r2SCAN ΔSCF on r2SCAN+rVV10 geometries predicts that a Ru atom (bonded to H and 5 C, and to O and 3 Ru of the surface) of intact adsorbed (benzene)(1,3-cyclohexadiene)ruthenium on Ru(0001), with a quarter layer of O in hcp hollows (2×2) (coverage 0.99 per nm²) (remark: its lab check passed, but had no case like this; partly dissociated, with a bond stretched by over 18%; at best metastable, as a reacted form is lower; less sure for a transition metal in a compound) has a BE(Ru 3d5/2) relative to the Fermi edge with single-line experimental calibration of 279.67 eV, a ΔEB(Ru 3d5/2) relative to the substrate line of -0.32 eV, an initial-state contribution to the Ru 3d5/2 core-level shift relative to the substrate peak of -0.68 eV and a Ru 3d5/2 XPS shift due to final-state effects, measured from the substrate's own peak of 0.36 eV.